Q: What does HSE06 give for a defect of charge +2 consisting of holes self-trapped as a peroxide in amorphous InGaZnO₄ obtained by cooling at 3 kelvin per picosecond (on atoms within a few Å of an O site at the top of the valence band, originally bonded to Ga at 1.86 Å, Zn at 1.88 Å, In at 2.10 Å, Zn at 2.15 Å) (remark: a learned potential made the glass; not checked against measurements, and a related check on crystals missed; a single hole may be bound too weakly; one site in one model)?
A: The effective U of the defect is -1.22 eV.